Calculated properties

compound	space group	case	theory	remark	magnetization M [μB/atom]
Cs2TlMnCl6	-	(110) film, about 8 Å thick (on the ordered crystal's own axes), with F for the outermost Cl	DFT (PBEsol)	-	0.40
MgPrGa	P-62m	-	HSE12	-	0.68
Y2Mo2Ge2C	-	(100) slab, roughly 9 angstroms thick, using the ordered phase's crystallographic axes, outermost molybdenum atoms replaced by chromium	DFT (PBEsol)	-	0.46
CrPd2Au6 (010) surface	C2/m	d_slab = 7.9 Å	WC	not the ground state	0.49